Calculated properties

Q: What does rev-vdW-DF2//r2SCAN+rVV10 give for the reaction NH2* + aniline → NHPh* + NH3 (surface group's replacement) on (101) face of α-cristobalite (SiO$_{2}$) bearing 4.9 NH$_{2}$ per square nanometre (1.63 nm² supercell) (remark: not checked against measurements; the surface is metastable, as it has a lower form)?
A: The reaction barrier with respect to the adsorbed initial state is 1.47 eV, the saddle-point energy relative to the reactant asymptote is 0.79 eV, the reverse barrier from the adsorbed products is 1.43 eV and the largest energy rise from any state to any later state along the reaction coordinate, including product desorption is 1.47 eV.

Q: What does rev-vdW-DF2//r2SCAN+rVV10 give for the reaction GeH3CH3(g) → GeH2CH3* + H* (dissociative adsorption) at two neighbouring rebonded atoms at a step's foot (bare Si and bare Si) on otherwise hydrogen-terminated Si(001) 2x1 surface with rebonded SB-type steps (4.73 nm² surface cell) (remark: r2SCAN+rVV10 missed its lab check on barriers)?
A: The energy barrier measured from the adsorbed state is 0.09 eV, the ΔE$_{TS}$ with reactants at infinite separation as reference is -0.50 eV, the energy barrier of the reverse step is 2.16 eV and the overall barrier height, largest energy difference between any state and a later, higher one is 0.09 eV.